Crystal  Symmetry  Method  Electric field gradient Vzz at Br [×10²¹ V/m²]  (Vxx − Vyy)/Vzz at the Br site  Magnitude of the Br quadrupole coupling constant [MHz]  Frequency of the uppermost Br NQR line [MHz]  Electric field gradient Vzz at Cl [×10²¹ V/m²]  (Vxx − Vyy)/Vzz at the Cl site
C12H9BrClN3O4  P-1, triclinic  r2SCAN+rVV10  78.1  0.13  583  292  35.7  0.16